DFT results

| Crystal | Symmetry | Case | Method | Remark | Result | lab value |
|---|---|---|---|---|---|---|
| WCo2Ni | I4/mmm | at 5 GPa | LAK | - | total magnetic moment per atom 0.00 μB/atom | - |
| LuFeZn4 | F-43m | - | PET-OMat-S (machine-learned potential) | - | G_Hill 49.29 GPa; Hill Young's modulus EH 125.1 GPa; elastic constant C11 149.1 GPa; elastic constant C12 60.65 GPa; elastic constant C44 52.99 GPa; Poisson's ratio (Hill) 0.269 | - |
| C10H10Br4N2Pt | C2/m | - | r2SCAN+D3(BJ) | without LO-TO splitting | highest optical phonon frequency at Γ 3253 cm⁻¹ | - |
| CO2 | P42/mnm | - | r2SCAN | - | D_calc 2.681 g/cm3; mean NN distance 1.462 Å; lattice constant a 5.045 Å; lattice parameter c 2.142 Å; closest interatomic contact involving carbon 1.462 Å | CO2 (solid, Pa-3): density = 1.56 g/cm³ (solid) |
| NbPt | Pmma | under +3.6% shear between [010] and [001] | OFR2 | - | computed band gap 0.00 eV | unstrained NbPt (phase not stated): band gap = 0 eV (a metal, no gap) |
| Mg2Mn2S3Se | Cm | +3% uniaxial strain along [001], other dimensions held | PBEsol | - | harmonic average of the effective mass of holes over crystal directions 1.149 m0; largest local magnetic moment (spin contribution) 4.126 μB; strain energy per atom 5.187 meV/atom; σ_uniaxial (tensile > 0) 2.603 GPa | - |
| 1T-SnS2 | - | under +1.2% shear between [1-100] and [11-20] | HSE06+BSE | - | Eb^exc of the direct-exciton ground state 0.421 eV | - |
| IrRh2Fe3Pt2 | Fmmm | - | r2SCAN | - | DOS within ~0.2 eV of EF 0.508 states/eV per atom; spin polarization ratio near the Fermi energy 5.55 %; largest local magnetic moment (spin contribution) 3.225 μB | - |